LC-ωPBE run on •Ga≡N3 defect near the HfO₂/GaN(0001) interface, 0.7 Å into the GaN from interface 1, the Ga face, (0001), of GaN against HfO2, total charge 0, reaction: Ga• + H2O → Ga-OH + H (remark: one path at one site in one model; the end was held apart, and is no minimum; the released atom ends up bonded, not free; not checked against measurements) finished: energy of the reaction-path end point relative to the neutral dangling bond and H₂O at infinite separation = 0.36 eV